Calculated properties

formula & symmetry & system & method & remark & result \\
\hline
Mo3ReS5Se3 & Pm, #6 & +1.5% biaxial (001) strain at constant perpendicular cell length & r2SCAN+rVV10 & - & density of states within about 0.4 eV of the Fermi energy 0.281 states/eV per atom \\
Ta3Nb5N8 & P3m1 & -2.4% biaxial strain in the (0001) plane & DFT (r2SCAN) & - & density of states within about 0.4 eV of the Fermi energy 0.067 states/eV per atom; energy relative to the unstrained structure 33.17 meV/atom; average of the two in-plane principal stresses (tension taken as positive) -20.93 GPa \\
Ni4Au5Sn3 & P3m1 & - & DFT (PBEsol) & doubtful: the average over energy may be far from the value at the Fermi level itself, and can even change the other way & density of states within about 0.4 eV of the Fermi energy 0.531 states/eV per atom \\
Hf4Ti2C3N3 & Pm, #6 & +6.75% shear, axes [001] and [010] & DFT (PBEsol) & - & density of states within about 0.4 eV of the Fermi energy 0.268 states/eV per atom; energy relative to the unstrained structure 32.24 meV/atom; shear component of the stress tensor 13.67 GPa \\
C5Si7 & P3m1, #156 & - & GFN1-xTB (tight binding) & - & density of states within about 0.4 eV of the Fermi energy 0.149 states/eV per atom \\
VNbO4 & P-421m, #113 & -2.4% (110) biaxial strain & DFT (PBEsol) & - & density of states within about 0.4 eV of the Fermi energy 0.372 states/eV per atom; electron spin polarization in an energy window around E_F 58.15 %; maximum local spin moment 1.555 Bohr magnetons; energy relative to the unstrained structure 24.64 meV/atom; average of the two in-plane principal stresses (tension taken as positive) -15.60 GPa \\
TiP & P-6m2, #187 & - & DFT (r2SCAN) & - & density of states within about 0.4 eV of the Fermi energy 0.434 states/eV per atom; electron spin polarization in an energy window around E_F 8.81 %; maximum local spin moment 0.607 Bohr magnetons \\
TaSiC2 & P3m1 & - & DFT (PBEsol) & - & density of states within about 0.4 eV of the Fermi energy 0.317 states/eV per atom \\
Ba8Sb2AsP & Amm2 & - & DFT (PBE) & - & density of states within about 0.4 eV of the Fermi energy 0.606 states/eV per atom \\
Co10NiCu & P3m1 & - & DFT (LDA) & - & density of states within about 0.4 eV of the Fermi energy 1.035 states/eV per atom; electron spin polarization in an energy window around E_F -49.48 %; maximum local spin moment 1.649 Bohr magnetons \\
Pb2Zr2Ni3O8 & I4/mmm, #139 & - & DFT (LDA) & - & density of states within about 0.4 eV of the Fermi energy 0.294 states/eV per atom; maximum local spin moment 0.002 Bohr magnetons \\
MnFePtPd9 & P3m1 & - & optB88-vdW & - & density of states within about 0.4 eV of the Fermi energy 1.042 states/eV per atom; electron spin polarization in an energy window around E_F -21.53 %; maximum local spin moment 4.142 Bohr magnetons \\
Co3NiSi8 & C2/m & - & DFT (r2SCAN) & - & density of states within about 0.4 eV of the Fermi energy 0.248 states/eV per atom \\
Ge2SiC & Pmm2 & - & rSCAN & - & density of states within about 0.4 eV of the Fermi energy 0.122 states/eV per atom \\
Zr7NiSi8 & Pm & - & DFT (r2SCAN) & - & density of states within about 0.4 eV of the Fermi energy 0.417 states/eV per atom \\
Ti6CN5 & P-3m1, #164 & - & DFT (PBEsol) & - & density of states within about 0.4 eV of the Fermi energy 0.385 states/eV per atom \\